r2SCAN+rVV10 predicts that ε-nickel nitride has a density of states within about 0.4 eV of the Fermi energy of 0.644 states/eV per atom.
r2SCAN+rVV10 predicts that MgZn2Sn5O8 [Pmm2] has a hole effective mass mh* harmonically averaged over directions of 1.481 m₀ and an enthalpy of mixing ΔH_mix from the P4mm end members Mg₃Sn₅O₈ and Zn₃Sn₅O₈ of -0.036 meV atom⁻¹.
optB88-vdW gives tetragonal K₃RbLi₄Te₄ [I4mm, #107] (remark: doubtful: it includes the strain energy of another functional's geometry) a ΔEf of -1.2 eV atom⁻¹.
LDA predicts that neutral S on the Ag site in tetragonal AgCuPS₄ [I4̄, #82] (35-atom cell, from the pure elements) (remark: doubtful: it includes the strain energy of another functional's geometry) has an energy of formation of 1.1 eV.
r²SCAN gives SrMgNiGa [R3m] a density of states within about 0.4 eV of the Fermi energy of 0.580 states/eV per atom.
r²SCAN gives rhombohedral CdZn₆Te₇ [R3m, #160] a ΔEf of -0.6 eV atom⁻¹.
SevenNet-0 (machine-learned potential) gives MnFe4PdNi4 [P4mm] a bulk modulus of 188 GPa.
r²SCAN gives orthorhombic MgIrLiZn [F222, #22] (remark: doubtful: the cell and its end members may not have kept one structure) an enthalpy of mixing ΔH_mix from the I4/mmm end members MgIrZn₂ and MgIrLi₂ of -50.74 meV atom⁻¹.
r2SCAN+D4 gives the (0 1 0) surface plane of monoclinic Hg₂Zn₃S₄Se [Cm, #8] (3.9 Å film) (remark: doubtful: it includes the strain energy of another functional's geometry) an E_surf of 0.4 J m⁻².
rMS-RPBEl gives a Mo atom occupying a Sb lattice site in double perovskite Ba₂YSbO₆ (1 in 4) a net spin magnetization integrated over the cell of 0.999 μ_B and a largest local magnetic moment (spin contribution) of 0.800 μ_B.
mBEEF gives orthorhombic ordered Ga₀.₆Al₀.₄P [Imm2, #44] a calculated minimum vertical band gap of 2.312 eV.
r²SCAN predicts that neutral vanadium on the Zn site in tetragonal VZn₂Ga [P4/mmm, #123] (32-atom cell) has a mean outward NN displacement Δr around the defect of -0.027 Å and a largest displacement of a host atom of 0.055 Å.